With r2SCAN+rVV10, we obtain for a loss peak (mostly the antisymmetric N-H stretch of weakly hydrogen-bonded NH2 bonded to Si) in the infrared difference spectrum (after less before, reacting groups only, field normal to the surface, 20 cm-1 line width) of the step N-H* + SiH2I2 → N-SiH2I* + HI on β-phase Si₃N₄ (0001) surface with areal densities of 6.0 NH₂/nm² and 6.0 NH/nm² (1.5 nm² cell) (remark: not checked against measurements; the product may have lower forms) an infrared (IR) absorption intensity lost per simulation cell, as for one line of the same height of 3.7 km/mol.
Calculations on a loss peak (mostly the Ge-H stretch of GeH bonded to three Si) in the infrared difference spectrum (after less before, reacting groups only, field normal to the surface, 20 cm-1 line width) of the step Cl* + H* → HCl(g) (at neighbouring atoms of two dimers in one row (Ge-Cl and Ge-H)) on (001)-oriented silicon (2×1 surface, bare apart from the active site) (2.4 nm² cell) with r2SCAN+rVV10 (remark: not checked against measurements; this method's intensities are noisy on Si and Ge, and weak ones by twofold or more; the product may have lower forms) yield an infrared (IR) absorption intensity lost per simulation cell, as for one line of the same height of 15 km/mol.
With r2SCAN+rVV10, we obtain for a loss peak (mostly the O-H stretch of hydrogen-bonded OH bonded to Si; the lower in wavenumber of 2 such) in the infrared difference spectrum (after less before, reacting groups only, field normal to the surface, 20 cm-1 line width) of the step O-H* + O-SiMe2(NMe2)* → (O)2SiMe2* + HNMe2 (earlier: SiMe2(NMe2)2 binds at O-H and loses NMe2 as HNMe2) on amorphous SiO₂ surface model (OH coverage = 4.1 nm⁻²) (1.5 nm² cell) (remark: not checked against measurements; one small patch, and a learned potential made the glass; the product may have lower forms) an infrared (IR) absorption intensity lost per simulation cell, as for one line of the same height of 170 km/mol.
With r2SCAN+rVV10, we obtain for a loss peak (mostly the bend of OH bonded to two Hf) in the infrared difference spectrum (after less before, reacting groups only, field normal to the surface, 20 cm-1 line width) of the step O-H* + HfBr4 → O-HfBr3* + HBr on hydroxylated m-HfO₂(1̄11) with 2.3 terminal and 2.3 bridging OH groups per nm² (1.3 nm² cell) (remark: not checked against measurements; the product may have lower forms) an infrared (IR) absorption intensity lost per simulation cell, as for one line of the same height of 1.5 km/mol.
Calculations on a loss peak (mostly the Ge-H stretch of GeH bonded to three Ge) in the infrared difference spectrum (after less before, reacting groups only, field normal to the surface, 20 cm-1 line width) of the step Ge-H* + HfCl4 → Ge-Cl* + HfHCl3 on H/Ge(100)-(2×1) at 1 ML coverage (one H on each dimerized Ge) (1.3 nm² cell) with r2SCAN+rVV10 (remark: not checked against measurements; this method's intensities are noisy on Si and Ge, and weak ones by twofold or more; the product may have lower forms) yield an infrared (IR) absorption intensity lost per simulation cell, as for one line of the same height of 28 km/mol.
Calculations on a loss peak (mostly the bend of OH bonded to two Al and Hf) in the infrared difference spectrum (after less before, reacting groups only, field normal to the surface, 20 cm-1 line width) of the step O-HfCl3* + H2O → O-HfCl2(OH)* + HCl (earlier: HfCl4 binds at O-H and loses Cl as HCl) on hydroxylated α-Al₂O₃(0001) (15.3 bridging OH/nm²) (1.4 nm² cell) with r2SCAN+rVV10 (remark: not checked against measurements; the product may have lower forms) yield an infrared (IR) absorption intensity lost per simulation cell, as for one line of the same height of 48 km/mol.
With r2SCAN+rVV10, we obtain for a loss peak (mostly the C-H stretch of CH2 bonded to C and three Ru; the higher in wavenumber of 2 such) in the infrared difference spectrum (after less before, reacting groups only, field normal to the surface, 20 cm-1 line width) of the step Et* + H* → C2H6 (earlier: C2H6 dissociates at a bond to H) on Ru(0001) (clean) (1.0 nm² cell) (remark: not checked against measurements; the product may have lower forms) an infrared (IR) absorption intensity lost per simulation cell, as for one line of the same height of 2.9 km/mol.